First-principles data

We ran DFT-r2SCAN on zirconium-doped InP (F-43m) with a dopant concentration of 6.1×10²⁰ atoms/cm³ (3.12% of the indium replaced) (periodic array of neutral dopants, at the undoped r2SCAN+rVV10 lattice, a competing form, site symmetry -43m) (remark: not checked against measurements) and found that its energy above the most stable configuration (-42m site symmetry) is 0.04 eV, its mean NN distance dNN of Zr is 2.543 angstrom, its Zr displacement from the substitutional site is 0.00 angstrom and its net magnetic moment per dopant is 0.93 Bohr magnetons.